Calculated properties

- trigonal chromium palladium telluride Cr2PdTe6 (P-31m, No. 162), 2D form, thickness 1 layer: LDA calculated VBM–CBM gap 0.00 eV
- hexagonal scandium iron silicide Sc2Fe3Si (P63/mmc, No. 194): r2SCAN magnetic moment 0.87 Bohr magnetons per atom
- monoclinic niobium oxide Nb2O3 (C2/c, No. 15), Ta substitutional on Nb (TaNb), 25% Ta doping: HSE06 density of states N(E) averaged over approximately E_F ± 0.4 eV 0.143 states/eV per atom
- triclinic intermetallic W4Ni3 (P1, No. 1), Nb substitutional on W (NbW) (site 2 of 4), 1 of 16 replaced: PBEsol ΔE_sub -0.22 eV